Simulation summary

| Formula | Symmetry | System | Method | Remark | Result |
|---|---|---|---|---|---|
| InGaZnO<sub>4</sub> (indium gallium zinc oxide) | P2/m | Ga-site Mn, ordered Ga/Zn rows, net charge 0, S = 2 spin state, roughly Cs-symmetric | r²SCAN on HSE06 geometries | - | total spin-up minus spin-down population of the Ga atoms 0.02 electrons; total spin-up minus spin-down population of the In atoms 0.01 electrons; total spin-up minus spin-down population of the Mn atoms 3.71 electrons; total spin-up minus spin-down population of the O atoms 0.23 electrons; total spin-up minus spin-down population of the Zn atoms 0.03 electrons |
| one Au atom on free-standing graphene with a six-atom hole (one ring) whose 6 rim atoms each carry one H | - | at the transition state for passing through | r²SCAN+rVV10 | - | out-of-plane distance from the center plane of the sheet 0.00 Å; QTAIM charge of Au -0.03 e; Hirshfeld magnetic moment of Au 0.46 Bohr magnetons; net spin moment 1 Bohr magnetons; closest Au–H distance 2.03 Å; sheet deformation energy 0.63 eV |
| grain boundary diffusion of Mn along the Σ5 (210)[001] symmetric tilt grain boundary in fcc Cu | - | - | RPBE | the same calculation in r2SCAN missed its lab check | energy difference between substitutional Mn and the most stable state of Mn there 0.00 eV; relative stability of the Mn_Cu–V_Cu pair (energy above the most stable Mn state there) 0.16 eV; energy penalty for Mn as an interstitial or interstitialcy relative to its most stable state there 0.18 eV |
| bare Co(0001) surface | - | pentakis(dimethylamido)tantalum adsorbed, surface cell area 0.84 nm² | rev-vdW-DF2//r²SCAN+rVV10 | this method missed its lab check on desorption; crowded by its periodic images | adsorption energy for molecular (undissociated) adsorption, negative if favorable -1.18 eV |
| AlH(CH<sub>3</sub>)I adspecies on the Al termination of Al<sub>3</sub>Ta(110) | - | - | detailed balance with unit sticking on RPBE//rev-vdW-DF2 | the same calculation in rev-vdW-DF2 missed its lab check on binding energies | log10 of the thermal desorption rate constant k<sub>des</sub> in s⁻¹ at 200 °C 3.7; log10 of the thermal desorption rate constant k<sub>des</sub> in s⁻¹ at 300 °C 6.1; log10 of the thermal desorption rate constant k<sub>des</sub> in s⁻¹ at 400 °C 7.8 |
| subsurface B interstitial in Ta(110) | - | B: 1.6 at./nm², strongest-binding site 2.15–4.3 Å deep | rev-vdW-DF2 | - | wavenumber ν̃ of the lowest of three localised boron vibrations in a static lattice 574 cm⁻¹; B vib. freq. (fixed host, 2nd highest of 3 modes) 584 cm⁻¹; largest of the three boron vibration frequencies in the rigid-lattice approximation 815 cm⁻¹ |
| LaMg<sub>2</sub>Pd | Cmcm | r2SCAN cell and atomic positions, with b > c > a | r²SCAN | - | ballistic conductance per unit area across the (111) plane 0.413 ×10¹⁵ S/m² |
| Al(110)/wz-AlN(0001)/Al(110) heterostructure under short-circuit conditions | - | 8 cation planes thick, fcc Al strained to fit the film, abrupt single-domain model, at the interface that the polarization points away from | r²SCAN+rVV10 | not checked against measurements | out-of-plane separation Δz between the film's outermost cations and the electrode's terminating plane 2.40 Å; intralayer buckling of the electrode's 1st layer 0.35 Å; Q<sub>Bader</sub>/A of the electrode's nearer half 6.64 e/nm²; average net Bader charge of the outermost N in the film -2.39 e; largest outward offset of the film's N from its terminal cation layer 0.61 Å |
| pair of neutral Y and Sb atoms in vacuum | - | collision: head-on, energy: CM frame, electronic state: lowest found | scalar-relativistic ωB97M-V | not checked against measurements | minimum approach distance at an energy of 1 eV 2.129 Å; minimum approach distance at an energy of 3 eV 2.027 Å; minimum approach distance at an energy of 10 eV 1.817 Å; minimum approach distance at an energy of 30 eV 1.548 Å; minimum approach distance at an energy of 100 eV 1.230 Å; minimum approach distance at an energy of 300 eV 0.950 Å |
| amorphous Ga-Zn oxide (Ga:Zn = 1:5) | - | O atom (bonded to 1 Ga and 2 Zn; 3.24 Å from the defect) at an O vacancy (charge 0; the missing O was bonded to 4 Zn; nearest metals Zn at 1.6 Å, Zn at 1.7 Å, Zn at 1.7 Å, Zn at 1.9 Å and Zn at 3.7 Å) | LAK on r²SCAN geometries | such values missed their lab check; a learned potential made the glass | C_Q(¹⁷O) 3.78 MHz |
| Zr5Sn3P | P63/mcm | r2SCAN structure | PBEsol + Boltzmann transport with a constant mean free path | the same calculation in r2SCAN missed its lab check; a component's sign depends on the scattering that is assumed | 295 K ordinary Hall coeff. (low field, B along a, − for electrons, + for holes) 9.72 ×10⁻¹⁰ m³/C; R<sub>H</sub> (ordinary, B → 0, B ∥ c, T = 295 K, negative if electron-like) 0.957 ×10⁻¹⁰ m³/C; ordinary R<sub>H</sub> at 295 K (low-field limit, directional average, negative if electron-like) 6.80 ×10⁻¹⁰ m³/C |
| amorphous In-Ga-Zn oxide (In:Ga:Zn = 5:1:3) | - | In atom (neighbours O at 2.04, 2.10, 2.17, 2.29 and 2.34 Å; nearest metal Zn at 3.05 Å; 2.49 Å from the defect) at interstitial H (charge +1; as a hydroxyl; nearest metals In at 2.5 Å, In at 2.6 Å, In at 2.7 Å, In at 2.7 Å and In at 3.0 Å) | HSE06 ΔSCF on r²SCAN geometries | not checked against measurements; a learned potential made the glass; without the cell's charged background, about 0.2 eV higher per unit of positive charge | core-electron binding energy shift ΔCEBE of In 3d from the In mean in the defect-free film 0.82 eV |
| wurtzite AlN with Mg on 16.7% of the cation sites and Ge on 16.7% of the cation sites | - | stress-free, one quasi-random Al32Mg8Ge8N48 cell | r²SCAN+rVV10 | - | density 3.695 g/cm3; effective polar phonon frequency perpendicular to c 629 cm⁻¹; effective polar phonon frequency along c 587 cm⁻¹ |
| Si<sub>2</sub>ON<sub>2</sub> (disilicon dinitride oxide) | Cmc2<sub>1</sub> | Si-site As | HSE06 | a charge may not be stable; the carriers may be the host's own; this method missed its lab check | minimum stable charge state -4 e |
| gaseous Ir(NO)⁺ | - | cation of: nitrosyliridium | ωB97M-V//ωB97X-D3(BJ) | - | spin multiplicity of the ground state 2 |
| Ru (elemental ruthenium) | P6<sub>3</sub>/mmc | Zr on Ru's site at the coherent twin boundary on (10-11) | r²SCAN | not checked against measurements; the reference site may not be converged | segregation energy E<sub>seg</sub> at the fault-plane site with the smaller atomic volume, negative if segregation is favourable 0.296 eV; E<sub>seg</sub> at the most stable site near the fault, negative for binding -0.591 eV |